First-principles data

Q: What does r²SCAN give for OsScSrO6 in P312, no. 149?
A: The magnetization is 0.091 T.

Task: estimate the r2SCAN+rVV10 result for Cs2YUSe4 in P2/m.
Answer: magnetization 0.13 T

Q: What does r2SCAN+rVV10 give for ZnK5O2Te in P4/mmm, no. 123?
A: The magnetization is 0.037 T and the spin polarization P at the Fermi energy is -6 %.

Task: estimate the r²SCAN result for Y5Ir2Sn in I4/mcm.
Answer: magnetization 0.024 T and spin polarization P at the Fermi energy 7 %

Task: estimate the r²SCAN result for YFe2Ni in R-3m.
Answer: magnetization 0.97 T and spin polarization P at the Fermi energy -45 %

Q: What does r²SCAN give for Ga6FeLa2 in Fm-3m, no. 225?
A: The magnetization is 0.17 T and the spin polarization P at the Fermi energy is -14 %.

Q: What does r²SCAN give for AlNi4 in I4/m, no. 87?
A: The magnetization is 0.33 T and the spin polarization P at the Fermi energy is -53 %.

Task: estimate the r²SCAN result for Ru4Zr5Sc in P4/mmm, no. 123.
Answer: magnetization 0.16 T and spin polarization P at the Fermi energy 10 %